Computed values

formula; symmetry; system; functional; result
tetragonal Fe₄Ni₃; I4/mmm, No. 139; -3.6% uniaxial strain along [001]; DFT (r2SCAN); "cell length a 2.528 angstrom; length of lattice vector c 24.56 angstrom; crystallographic density D_x 8.455 g cm⁻³; average nearest-neighbor distance 2.468 angstrom; shortest Ni nearest-neighbour distance 2.450 angstrom; longest Ni bond length in the first coordination shell 2.528 angstrom"
monoclinic AgSr₂Tl; P2₁/m, No. 11; -; DFT (r2SCAN); formation enthalpy -0.36 eV per atom
monoclinic C₂H₈MgN₂O₄Te₂; P2₁/c, No. 14; at 8 GPa; rVV10; volume 10.8 Å³/atom
tetragonal AuCu₂In₂NiTa₂; P-4m2, No. 115; -; HSE12s+SOC; density of electronic states g(E) within roughly 0.2 eV on either side of the Fermi level 0.364 states/eV per atom
NpS2; P4/nmm; -; PET-OMat-S (machine-learned potential); min. optical phonon freq. at Γ (imag. as negative) 48.10 cm⁻¹
cubic AlRhRuTi; F-43m, No. 216; -; DFT-LDA; volume 13.4 Å³/atom
rhombohedral AlCo; R-3m, No. 166; -; DFT (PBEsol); magnetic moment 0.30 μ_B/atom
monoclinic GeLi₂Se₃; Cm, No. 8; -; MACE-MPA-0 (machine-learned potential); "arithmetic mean of the Voigt and Reuss shear moduli 8.60 GPa; VRH Young's modulus 22.60 GPa; ν_VRH 0.314; longitudinal wave speed c_L in a polycrystal 2.956 km/s; shear sound speed (polycrystalline) 1.540 km/s; Debye temperature derived from elastic moduli 176.2 K"